Simulation summary

Calculations on an orthorhombic (Pca2_1) Hf0.5Zr0.5O2(001) ferroelectric capacitor with N-terminated TiN(111) electrodes at zero bias (8 cation layers thick, ordered alloy, rock-salt TiN strained to match the film, abrupt interfaces, single domain, polarization referenced to cubic fluorite, 1/2 extra O per outermost cation at the top interface, polarization pointing toward that interface) with LDA on r2SCAN+rVV10 geometries (remark: not checked against measurements; an electrode reconstructed; an electrode reconstructed in the reference capacitor; includes any change in the interface's reconstruction) yield an uncorrected ΔEox (stoichiometric → oxidised interface, vs. O2 at 0 K) of -1.46 eV per O added.